ωB97M-V//ωB97X-D3(BJ) predicts that the gas-phase dissociative electron attachment e⁻ + AlF3(NHMe2) → AlF2(NHMe2) + F⁻ (remark: not checked against measurements) has a thermochemical onset at 0 K of 3.93 eV. r²SCAN-D4//ωB97X-D3(BJ) predicts that the gas-phase dissociative ionization e⁻ + IrCp(CO) → Ir(CO) + Cp⁺ + 2 e⁻ (remark: not checked against measurements; a ground state's spin is unsure) has a thermochemical onset at 0 K of 11.41 eV. CCSD(T)//ωB97X-D3(BJ) gives the electron-induced heterolytic cleavage SiF3(O2CH) → SiF2(O2CH)⁺ + F⁻ in the gas phase (remark: not checked against measurements) a thermochemical onset at 0 K of 10.74 eV. r²SCAN-D4//ωB97X-D3(BJ) gives gas-phase negative ion formation via e⁻ + AlFBr → AlBr + F⁻ (remark: not checked against measurements) a thermochemical onset at 0 K of 1.63 eV. CCSD(T)//ωB97X-D3(BJ) predicts that the gas-phase dissociative electron attachment e⁻ + In(O)H → InH + O⁻ (remark: not checked against measurements) has a thermochemical onset at 0 K of 2.02 eV. PBE0-D3(BJ)//ωB97X-D3(BJ) predicts that the gas-phase dissociative ionization e⁻ + AlMe(SiH3) → AlMe + SiH3⁺ + 2 e⁻ (remark: not checked against measurements) has a thermochemical onset at 0 K of 9.82 eV. r²SCAN-D4//ωB97X-D3(BJ) predicts that the gas-phase dissociative electron attachment e⁻ + MoO2Cl2(NHMe2) → MoOCl2(NHMe2)⁻ + O (remark: not checked against measurements) has a thermochemical onset at 0 K of 5.12 eV. ωB97M-V//ωB97X-D3(BJ) gives the gas-phase ion-pair formation e⁻ + EtCOOH → C2H5⁺ + HOCO⁻ + e⁻ (parent molecule: propionic acid) (remark: not checked against measurements) a thermochemical onset at 0 K of 10.51 eV. PBE0-D3(BJ)//ωB97X-D3(BJ) gives the gas-phase dissociative ionization e⁻ + TiO → Ti⁺ + O + 2 e⁻ (remark: not checked against measurements) a thermochemical onset at 0 K of 13.34 eV. PBE0-D3(BJ)//ωB97X-D3(BJ) gives the gas-phase dissociative ionization e⁻ + AlMe(NEt2) → AlMe⁺ + NEt2 + 2 e⁻ (remark: not checked against measurements) a thermochemical onset at 0 K of 10.00 eV. r²SCAN-D4//ωB97X-D3(BJ) gives the InCl2⁻ + H dissociation channel of electron attachment to an isolated InHCl2 molecule (remark: not checked against measurements) a thermochemical onset at 0 K of -0.47 eV. CCSD(T)//ωB97X-D3(BJ) predicts that the gas-phase dissociative electron attachment e⁻ + GeH3(NEtMe) → GeH2(NEtMe)⁻ + H (remark: not checked against measurements) has a thermochemical onset at 0 K of 1.83 eV.